| crystal | symmetry | case | theory | remark | activation energy for net-transport (not tracer) diffusion of Si along the a axis at 300 °C [eV] | lg D of Si parallel to a at 100 °C, mass-transport diffusivity rather than tracer diffusivity, D in cm² s⁻¹ | lg D of Si parallel to a at 300 °C, mass-transport diffusivity rather than tracer diffusivity, D in cm² s⁻¹ | lg D of Si parallel to a at 400 °C, mass-transport diffusivity rather than tracer diffusivity, D in cm² s⁻¹ | a-axis diffusion prefactor D_0 for net transport of silicon, not tracer [cm²/s] | ΔV* for Si diffusion ∥ a (net transport, not tracer) [atomic volumes] |
|---|---|---|---|---|---|---|---|---|---|---|
| TiSi2 | Cmcm | 0.2 at.% excess Si | r2SCAN + transition-state theory with r2SCAN vibrations | this method missed its lab check on diffusion in compounds; leaves out a mechanism that could be faster; a lower path may exist | 2.30 | -31.2 | -20.3 | -17.3 | 0.8 | 1.00 |